RPBE//r²SCAN+rVV10 run on Si(100)-(2×1):H (one H per dimer atom), reaction Si-H* + SiH2(NHtBu)2 → Si-NHtBu* + SiH3(NHtBu) (ligand's swap with surface hydrogen), 1.18 nm² supercell (remark: not checked against measurements) finished: activation barrier (from the adsorbed state) = 2.05 eV, transition-state energy (relative to the separated reactants) = 2.43 eV, reverse barrier (from the adsorbed products) = 1.70 eV, overall barrier (largest rise from any state to a later one, desorption included) = 2.43 eV
RPBE//r²SCAN+rVV10 run on α-cristobalite SiO2(101) with 4.9 single silanols per nm², reaction O-AlMe2* + H2O2 → O-AlMe(OMe)* + H2O (oxidant's insertion; following O-H* + AlMe3 → O-AlMe2* + CH4; the grafted Al is bonded to one O and one OH of the surface), 1.63 nm² cell (remark: not checked against measurements; a lower path may exist) finished: activation barrier (from the adsorbed state) = 0.18 eV, transition-state energy (relative to the separated reactants) = -0.15 eV, reverse barrier (from an intermediate) = 4.35 eV, overall barrier (largest rise from any state to a later one, desorption included) = 0.90 eV
r²SCAN+rVV10 run on Ge(001)-(2×1) with no spectator adsorbates around the reaction site, reaction SnH2* → Sn* + H2(g) (elimination from an adsorbed fragment; the group's H leaves with one of its own H atoms) bridging the two atoms of one dimer (Ge and Ge), 2.56 nm² surface cell (remark: not checked against measurements; the surface rearranged as it relaxed) finished: activation barrier (from the start of the path) = 0.82 eV, reverse barrier (from the adsorbed products) = 0.81 eV
rev-vdW-DF2//r²SCAN+rVV10 run on (0001) surface of β-Si3N4 covered by 6.0 NH2 and 6.0 NH per nm², reaction N-H* + Sb(NMe2)3 → N-Sb(NMe2)2* + HNMe2 (first ligand exchange), 1.50 nm² surface cell (remark: r2SCAN+rVV10 missed its lab check on barriers) finished: activation barrier (from the adsorbed state) = 0.79 eV, transition-state energy (relative to the separated reactants) = 0.25 eV, reverse barrier (from the adsorbed products) = 0.31 eV
r²SCAN+rVV10 run on diamond(100)-(2×1), with one H on each dimer atom, etch step (*C)2(*CH)CH + HF(g) → (*C)2CHF + *CH2 (HF breaking the C-C dimer bond), 1.01 nm² cell (remark: this method missed its lab check on barriers) finished: activation barrier (from the adsorbed state) = 2.68 eV, transition-state energy (relative to the separated reactants) = 2.50 eV, reverse barrier = 1.10 eV